Computed values

Q: What does MACE-MPA-0+D3(BJ) (machine-learned potential) give for a 2D form of HfSn3S8 (+2% biaxial strain in its plane)?
A: The energy relative to the unstrained cell is 9.317 meV/atom and the mean in-plane stress, positive in tension is 1.790 N/m.